According to PET-OMat-S (machine-learned potential), the neutral point defect Ge_Se in rhombohedral GeLaSeY (R3m, #160) (28-site supercell, all Δμ = 0 relative to the elemental phases) has an E_f of 2.78 eV.

According to HSE06 hybrid DFT, a (001)-oriented surface of tetragonal germanium (P4_2/mnm, #136) (10.0 Å layer with hydrogen surface passivation) has a valence band maximum below the vacuum level of 5.38 eV.

At the r2SCAN meta-GGA level, monoclinic AsP2Sb3Sc6 (C2/m, #12) shows a mass density of 4.813 g/cm³, a ⟨d_NN⟩ of 2.750 Å, an a-axis length of 6.825 Å, a b of 11.81 Å, a c-axis length of 6.986 Å and a lattice parameter β (conventional cell) of 109.0 deg.

According to optB86b-vdW, the point defect Al_Ti in cubic Laves phase Co2Ti (substitution level 1/8) (remark: doubtful: it includes the strain energy of another functional's geometry) has a substitution energy of 0.15 eV.